Simulation summary

DFT-PBEsol gives Fe2AlSi (P4/mmm) (-2.4% biaxial strain in the (100) plane) an atomic volume of 10.5 Å3/atom.

DFT-HSE06 predicts that the gallium aluminum phosphide Ga₃AlP₄ (P-4m2) (on the lattice of Ga3AlAs4) has a theoretical smallest direct gap of 2.054 eV.